Calculated properties

Within PBEsol on r2SCAN geometries, migration of the Na interstitial in WSi2 (I4/mmm, No. 139) (remark: not checked against measurements; may not be converged with the cell's size) is found to have a solution energy at the highest saddle (against bulk Na) of 10.51 eV. Within RPBE on r2SCAN geometries, migration of the Co interstitial in Ta (Im-3m, No. 229) (remark: not checked against measurements) is found to have a solution energy at the highest saddle (against bulk Co) of 2.44 eV. Within RPBE on r2SCAN geometries, migration of the Ru interstitial in W (Pm-3n, No. 223) (remark: not checked against measurements) is found to have a solution energy at the highest saddle (against bulk Ru) of 7.07 eV. Within optB86b-vdW on r2SCAN geometries, migration of the Zn interstitial in MoSi2 (I4/mmm, No. 139) (remark: not checked against measurements; may not be converged with the cell's size) is found to have a solution energy at the highest saddle (against bulk Zn) of 6.82 eV. Within RPBE on r2SCAN geometries, migration of the Mo interstitial in TiB2 (P6/mmm, No. 191) (remark: not checked against measurements; may not be converged with the cell's size) is found to have a solution energy at the highest saddle (against bulk Mo) of 13.16 eV. Within RPBE on r2SCAN geometries, Ag migration by the interstitial mechanism in Zr (P63/mmc) (remark: not checked against measurements) is found to have a solution energy at the highest saddle (against bulk Ag) of 2.68 eV. Within PBEsol on r2SCAN geometries, Co migration by the interstitial mechanism in ZrB2 (P6/mmm) (remark: not checked against measurements; may not be converged with the cell's size) is found to have a solution energy at the highest saddle (against bulk Co) of 7.56 eV. Migration of the Co interstitial in Hf (P6_3/mmc, No. 194) was studied in optB86b-vdW on r2SCAN geometries (remark: not checked against measurements; a lower path may be missing), where its solution energy at the highest saddle (against bulk Co) equals 1.40 eV. Within PBEsol on r2SCAN geometries, migration of the Co interstitial in Nb (Im-3m, No. 229) (remark: not checked against measurements) is found to have a solution energy at the highest saddle (against bulk Co) of 2.14 eV. Migration of the Ag interstitial in Ti (P6_3/mmc, No. 194) was studied in RPBE on r2SCAN geometries (remark: not checked against measurements), where its solution energy at the highest saddle (against bulk Ag) equals 3.44 eV and its energy of the true interstitial above the lowest form, where it takes a host atom's site equals 0.34 eV.